Calculated properties

Within HSE06 (partly with r²SCAN force constants) + T-matrix and Boltzmann transport, a substitutional Ge impurity at the C site (Ge_{C}) in 4H-silicon carbide (4H polytype, hexagonal C site, neutral charge state, defect concentration 1 × 10²⁰ cm⁻³, orientationally averaged) (remark: the same calculation in r2SCAN missed its lab check) is found to have a lattice thermal conductivity at 200 K of 310 W/(m K), a lattice thermal conductivity at 400 K of 141 W/(m K) and a lattice thermal conductivity at 600 K of 96.6 W/(m K).
Within rev-vdW-DF2//r²SCAN+rVV10, the etch step (*Si)SiF3 + HF(g) → *SiH + SiF4(g) (HF breaking the last Si-Si back bond; once the site has reacted with 2 F2) on Si(111) whose top-layer Si atoms each carry one F (1.15 nm² surface cell) (remark: not checked against measurements; an adsorbed atom starts beneath the surface) is found to have an adsorption energy before reaction (negative if bound) of -0.17 eV, a reaction energy (from the separated reactants to the separated products) of -1.86 eV, a reaction energy (from the separated reactants to the adsorbed products, before desorption) of -2.12 eV and a desorption energy of the gaseous product of 0.26 eV.